Simulation summary

Cs2CrO4 (dicesium chromate) [Pnma, #62] / PBE0 / calculated minimum vertical gap between the valence and conduction bands 5.58 eV
chalcopyrite CGSe / PBEsol / calculated minimum vertical gap between the valence and conduction bands 0.12 eV [expt.: band gap 1.63 eV]